DFT results

Formula, Symmetry, System, Functional, Remark, Result
Au1 Ba1 Sn1, No. 187, -, HSE06, -, cell volume per atom 31 Å³ per atom
Si3Ge7, R3m, +1% biaxial strain in the (0001) plane, PBEsol, -, strain energy per atom 2.449 meV per atom; average of the two in-plane principal stresses (tension taken as positive) 1.759 GPa
B1 Cd1 Mg2 N3, No. 194, -, GAM, doubtful: the gap is so narrow that the bands may be crossed or inverted, calculated lowest direct bandgap 0.107 eV
Co1 Si1, No. 62, -, HSE06, -, minimum optical phonon frequency ω_min at the Γ point (imaginary modes negative) 138.9 cm⁻¹
Ag1 C2 N3, No. 62, -1% biaxial strain parallel to (001), HSE06, -, calculated lowest direct bandgap 5.085 eV
Ca1 Ge4 Ir4 Sr1, No. 65, +0.5% biaxial strain parallel to (001), r2SCAN, -, longest Ge–neighbour distance in the first coordination sphere 2.754 angstrom; ε_zz (z normal to the (001) plane) -0.233 %
Au1 Cu2 Pd1 Pt1, No. 8, -, HSE06, -, E_form -0.1 eV per atom
B2 F10 Li3 Na1, No. 12, -, HISS, -, calculated lowest direct bandgap 10.92 eV
O7 Si2 Sr1 Zr1, No. 5, +2% biaxial strain parallel to (001), r2SCAN, -, longest Zr–neighbour distance in the first coordination sphere 2.158 angstrom; ε_zz (z normal to the (001) plane) -2.099 %
Ca2PdNiZn, Imm2, -, PET-OMat-S (machine-learned potential), -, minimum optical phonon frequency ω_min at the Γ point (imaginary modes negative) 90.97 cm⁻¹
Ge1 La1 P1 Ru2, No. 107, -, SevenNet-0 (machine-learned potential), without LO-TO splitting, ω_max(Γ) 350 cm⁻¹
B1 AlAs, -, -, HSE03, -, electronic density of states near the Fermi level (within about 0.4 eV) 0.320 states/eV per atom